Calculated properties

r²SCAN run on Mg5WRh6 (Immm, No. 71) finished: ε′(633 nm) = 3.0, imaginary dielectric function ε2(633 nm) = 24
r2SCAN+rVV10 run on Ba3Nb2O7 (Cmmm, No. 65) finished: ε′(633 nm) = -0.45, imaginary dielectric function ε2(633 nm) = 1.0
r²SCAN run on SrAu6Ga2 (C2/m) finished: ε′(633 nm) = -13, imaginary dielectric function ε2(633 nm) = 16
r²SCAN run on LuNi (Pnma, No. 62) finished: ε′(633 nm) = -4.6, imaginary dielectric function ε2(633 nm) = 21
r²SCAN run on ScNiRhPt (Pmmm, No. 47) finished: ε′(633 nm) = 4.0, imaginary dielectric function ε2(633 nm) = 22
r²SCAN run on Y5Au4Al (P4/mmm) finished: ε′(633 nm) = -3.9, imaginary dielectric function ε2(633 nm) = 13
r²SCAN run on Ni8B2As (C2/m, No. 12) finished: ε′(633 nm) = -6.8, imaginary dielectric function ε2(633 nm) = 21
r²SCAN run on Cu7Au3Al4 (C2/m) finished: ε′(633 nm) = -5.9, imaginary dielectric function ε2(633 nm) = 9.2
r²SCAN run on SrLaMg2 (P4/mmm, No. 123) finished: ε′(633 nm) = -2.9, imaginary dielectric function ε2(633 nm) = 14
r²SCAN run on BaPd3Au9 (C2/m, No. 12) finished: ε′(633 nm) = -3.7, imaginary dielectric function ε2(633 nm) = 15
r²SCAN run on Hf4SnAsN2 (P-6m2, No. 187) finished: ε′(633 nm) = 0.37, imaginary dielectric function ε2(633 nm) = 21
r²SCAN run on Sc2PdSe (Cmcm, No. 63) finished: ε′(633 nm) = 0.24, imaginary dielectric function ε2(633 nm) = 10